DFT results

Zr5Al3C (P63/mcm) by r²SCAN → bulk modulus 109 GPa
InBAs2 (I-42d, no. 122) by r2SCAN+rVV10 → bulk modulus 91 GPa
Ca2PaB6C6 (Pbam, no. 55) by GGA-PBEsol → bulk modulus 168 GPa
Li5PbGa3F18 (P321) by r2SCAN+rVV10 → bulk modulus 48 GPa